Calculated properties

Calculations on a threefold-coordinated Si with two O and one Si neighbours and an unpaired dangling bond, near the SiO2/Si(001) interface (model 2) (0.9 Å into the amorphous SiO2 from interface 1, total charge 0, reaction: Si-H → bare Si + H in a nearby bond) with HISS (remark: one path at one site in one model; more than one step, with one saddle converged; the same calculation in HSE06 missed its lab check) yield a forward reaction barrier of 3.30 eV and an energy of the transition state relative to the final state of 0.46 eV. With DFT-r2SCAN, we obtain for an oxygen vacancy close to the interface between amorphous SiO2 and (-201) β-Ga2O3 (1.0 Å into the β-Ga2O3 from interface 1, total charge 0, reaction: the O vacancy + H2 → 2 H on its cations) (remark: one path at one site in one model; not checked against measurements) a forward reaction barrier of 1.75 eV, an energy of the transition state relative to the final state of 1.93 eV and a total-energy change from initial to final state of -0.19 eV. Calculations on oxygen vacancy (V_O) close to the interface between amorphous Al2O3 and amorphous InGaZn4O7 (1.4 Å into the amorphous InGaZn4O7 from interface 2, total charge +2, reaction: H in the O vacancy + H on a nearby anion → the vacancy + H2) with HISS (remark: one path at one site in one model; not checked against measurements) yield a forward reaction barrier of 1.06 eV, an energy of the transition state relative to the final state of 0.47 eV and a total-energy change from initial to final state of 0.59 eV. Calculations on a C dangling bond (backed by three Si, a C adatom over a second-layer C) near the interface of nitrided SiO2 on the polar faces of 4H-SiC (0.5 Å into the amorphous SiO2 from interface 1, the Si face, (0001), of 4H-SiC against nitrided SiO2, total charge +1, reaction: C-H + H on an anion → bare C + H2) with HISS (remark: one path at one site in one model; the bonds that change differ from those named; an end point may not be fully relaxed; more than one step, with one saddle converged; the path dips below its start; the reactants have a lower arrangement; the same calculation in HSE06 missed its lab check) yield a forward reaction barrier of 1.30 eV. Calculations on V_O near the interfaces of a HfO2/SiO2 bilayer on Si(001) (1.1 Å into the amorphous HfO2 from interface 2, the first interface of SiO2 with HfO2, total charge 0, reaction: the O vacancy + H2 → 2 H on its cations) with DFT-r2SCAN (remark: one path at one site in one model; the start was held apart, and is no minimum; the H2 is bound to the site; a doubtful saddle; no saddle lies above both ends; not checked against measurements) yield a forward reaction barrier of 0.00 eV. Calculations on a Si dangling bond (backed by two Si and one Ge) near the interface of nitrided SiO2 on Si0.75Ge0.25(110) strained to Si (0.9 Å into the Si0.75Ge0.25 from interface 2, total charge 0, reaction: Si• + H2 → Si-H + H) with DFT-r2SCAN (remark: one path at one site in one model; the released atom ends up bonded, not free; the same calculation in HSE06 missed its lab check) yield a forward reaction barrier of 0.91 eV, an energy of the transition state relative to the final state of 0.59 eV and a total-energy change from initial to final state of 0.33 eV. With DFT-r2SCAN, we obtain for a near-interface Si dangling bond with three N back-bonds at Si3N4 on both polar faces of Al0.25Ga0.75N (5.1 Å into the amorphous Si3N4 from interface 2, the N face, (000-1), of Al0.25Ga0.75N against Si3N4, total charge 0, reaction: Si• + H2 → Si-H + H) (remark: one path at one site in one model; not checked against measurements) a forward reaction barrier of 0.40 eV, an energy of the transition state relative to the final state of 0.12 eV and a total-energy change from initial to final state of 0.29 eV. Calculations on a regular Si-O bond near the interface of SiO2 on GaN(1-100) (1.3 Å into the amorphous SiO2 from interface 1, total charge 0, reaction: Si-O + H2 → Si-H + H-O) with RPBE (remark: one path at one site in one model; not checked against measurements) yield a forward reaction barrier of 2.68 eV, an energy of the transition state relative to the final state of 1.27 eV and a total-energy change from initial to final state of 1.41 eV. Calculations on normal O site near the interface of an amorphous HfO2 film on amorphous In3GaZn2O8 (2.0 Å into the amorphous HfO2 from interface 1, total charge +1, reaction: O-H → H on another O, sought towards the channel's middle) with DFT-r2SCAN (remark: one path at one site in one model; not checked against measurements) yield a forward reaction barrier of 1.14 eV. Calculations on a Ge dangling bond back-bonded to three Ge atoms near the GeO2/Ge(001) interface (1.5 Å into the Ge from interface 2, total charge 0, reaction: Ge-H → bare Ge + H in a nearby bond) with HISS (remark: one path at one site in one model; not checked against measurements) yield a forward reaction barrier of 2.30 eV, an energy of the transition state relative to the final state of 0.74 eV and a total-energy change from initial to final state of 1.57 eV. Calculations on oxygen vacancy (V_O) close to the interface between amorphous SiO2 and amorphous InGaZnO4 (6.3 Å into the amorphous InGaZnO4 from interface 2, total charge +2, reaction: H in the O vacancy + H on a nearby anion → the vacancy + H2) with DFT-r2SCAN (remark: one path at one site in one model; the reactants have a lower arrangement; not checked against measurements) yield a forward reaction barrier of 0.64 eV. With DFT-HSE06, we obtain for oxygen vacancy (V_O) close to the interface between amorphous Al2O3 and amorphous InGaZnO4 (2.0 Å into the amorphous Al2O3 from interface 2, total charge +1, reaction: H in the O vacancy → the vacancy + H on a nearby anion) (remark: one path at one site in one model; an end point may not be fully relaxed; not checked against measurements) a forward reaction barrier of 2.69 eV, an energy of the transition state relative to the final state of 0.58 eV and a total-energy change from initial to final state of 2.11 eV. Calculations on regular Si–Si bond near the Si(001)/Si4O5N2 interface (1.0 Å into the Si from interface 1, total charge 0, reaction: among the atoms of Si-Si + HCl, a step that breaks Si-Si and Cl-H and forms Si-H, Si-Cl and Si-H) with r²SCAN+rVV10 (remark: one path at one site in one model; a more direct path may be much lower; not checked against measurements) yield a forward reaction barrier of 1.03 eV and an energy of the transition state relative to the final state of 0.81 eV. With HISS, we obtain for a Si dangling bond (backed by three Si) near the interface of HfO2 on Si(001) (0.7 Å into the Si from interface 2, the lower (001) face of Si against HfO2, total charge +1, reaction: Si-H → bare Si + H in a nearby bond) (remark: one path at one site in one model; a carrier stays in the bands, so the reacting atoms have another charge; the same calculation in HSE06 missed its lab check) a forward reaction barrier of 2.14 eV. With DFT-r2SCAN, we obtain for regular Si-O bonding site near the all-amorphous interface of HfO2 on SiO2 (1.3 Å into the amorphous SiO2 from interface 1, total charge 0, reaction: Si-O + H2 → Si-H + H-O) (remark: one path at one site in one model; not checked against measurements) a forward reaction barrier of 3.96 eV. With HISS, we obtain for oxygen vacancy (V_O) close to the interface between amorphous ZrO2 and amorphous SiO2 (0.8 Å into the amorphous SiO2 from interface 1, total charge +1, reaction: H in the O vacancy → the vacancy + H on a nearby anion) (remark: one path at one site in one model; not checked against measurements) a forward reaction barrier of 1.23 eV, an energy of the transition state relative to the final state of 1.87 eV and a total-energy change from initial to final state of -0.64 eV. Calculations on an As dangling bond (backed by one As, one Ga and one In) near the interface of Al2O3 on As-terminated In0.5Ga0.5As(001) (1.4 Å into the In0.5Ga0.5As from interface 2, the lower As-terminated (001) face of In0.5Ga0.5As against Al2O3, total charge 0, reaction: among the atoms of As• + H2O, a step that breaks O-H and forms As-H) with r²SCAN+rVV10 (remark: one path at one site in one model; a more direct path may be much lower; the reactants have a lower arrangement; not checked against measurements) yield a forward reaction barrier of 0.21 eV.